First-principles data

Crystal & Space group & Method & Remark & Incompressibility [GPa] \\
\hline
NbWAsP & Imm2 & GGA-PBEsol & - & 212 \\
Ti2W2Co2CuPt & Fmmm & SevenNet-l3i5 (machine-learned potential) & doubtful: it relaxed to a cell whose proportions differ from the given one's by over 8% & 232 \\
KAlSbH & R3m & WC & - & 27 \\
YScAuAg & P4mm & GGA-PBEsol & - & 93 \\
Pb$_{4}$GeSn$_{3}$ & P$\bar{4}$3m & GGA-PBEsol & - & 36 \\
YScCu2O4 & P-3m1 & MACE-MPA-0+D3(BJ) (machine-learned potential) & - & 125 \\
YAu2 & I4/mmm & GGA-PBEsol & - & 115 \\
VRh2Ir & P4/mmm & PET-OMAD-S (machine-learned potential) & - & 285 \\
Cd$_{3}$Hg$_{3}$Se$_{5}$Te & P3m1 & PET-OMat-S (machine-learned potential) & - & 41 \\
Sr$_{4}$Pd$_{4}$Sb$_{3}$As & Imm2 & GGA-PBEsol & - & 62 \\
RhCu$_{2}$Al$_{3}$ & P4/mmm & PET-OMat-S (machine-learned potential) & - & 138 \\
Cs2MoCl5 & P4/mmm & GGA-PBEsol & not the ground state & 14 \\
Sc2TiGaC & P4/mmm & HISS & - & 132 \\
SbScO3 & R3m & SOGGA11 & - & 54 \\
La$_{2}$S$_{2}$Se & Immm & GGA-PBEsol & - & 51 \\
ScPt$_{2}$Ni & P4/mmm & optPBE-vdW & - & 177 \\
BaIr$_{2}$BP & I4mm & SevenNet-l3i5 (machine-learned potential) & - & 124 \\
Ba2AgCu & P4/mmm & GGA-PBEsol & - & 28 \\
K$_{2}$Te$_{5}$ & C2/m & PET-OMAD-S (machine-learned potential) & - & 19 \\
HfRuVSi2 & I-4m2 & MACE-MPA-0 (machine-learned potential) & - & 183 \\
Cr$_{8}$AlIn & P$\bar{1}$ & GGA-PBEsol & not the ground state; doubtful: it relaxed to a cell whose proportions differ from the given one's by over 8% & 226 \\
Bi$_{2}$PS & R$\bar{3}$m & HSE & - & 75 \\
MgHg$_{7}$SSe$_{7}$ & P3m1 & GGA-PBEsol & - & 51 \\
LaRhH6 & R-3m & PET-OMAD-S (machine-learned potential) & doubtful: it relaxed to a cell whose proportions differ from the given one's by over 8% & 135 \\